Calculated properties

Crystal	Symmetry	System	Method	Remark	Result
monoclinic MgCdSeS	Cc, No. 9	-	PBEsol	-	average high-frequency dielectric constant 5.480; zero-frequency electronic refractive index (directional average) 2.341
monoclinic Mg₂Ge₂As₃P	C2, No. 5	-	PBEsol	doubtful	average high-frequency dielectric constant 11.53; zero-frequency electronic refractive index (directional average) 3.396
tetragonal KTlSe₂	I4/mcm, No. 140	-	PBEsol	doubtful	average high-frequency dielectric constant 7.885; zero-frequency electronic refractive index (directional average) 2.808
cubic perovskite strontium metagermanate	-	at 10 GPa	HLE16	-	average high-frequency dielectric constant 4.008; zero-frequency electronic refractive index (directional average) 2.002; birefringence (n_e − n_o) 0.000
trigonal SrNiSeO₆	P312, No. 149	at 4 GPa	SG4	doubtful	average high-frequency dielectric constant 5.848; zero-frequency electronic refractive index (directional average) 2.418
monoclinic CaAu₂SiSTe₃	Cm, No. 8	-	r2SCAN	doubtful	average high-frequency dielectric constant 9.784; zero-frequency electronic refractive index (directional average) 3.128
trigonal LuInW₂O₈	P3̄m1, No. 164	-	PBEsol	-	average high-frequency dielectric constant 3.491; zero-frequency electronic refractive index (directional average) 1.868; birefringence (n_e − n_o) -0.086
tetragonal CsKH₂I₄	I422, No. 97	-	LDA	-	average high-frequency dielectric constant 3.389; zero-frequency electronic refractive index (directional average) 1.841; birefringence (n_e − n_o) -0.259